crystal; case; functional; remark; Hf 4f7/2 BE (vs. E_vac of the adsorbate-free surface, one-point calibration to experiment) [eV]
hydroxylated m-HfO2(001) at a bridging OH coverage of 7.6 nm⁻²; "surface Hf atom (bonded to 6 O, and to Cl of the adsorbate; 1.1 Å below the adsorbate-free surface's top heavy atom) beside reacted HCl (split into Cl (on Hf) and H (on O)), coverage 0.95 per nm²"; HSE06 ΔSCF on r²SCAN+rVV10 geometries; "its lab check passed, but had no case like this; its calibration, in a metal, may not carry over; other products may be lower; less sure for a transition metal in a compound"; 21.84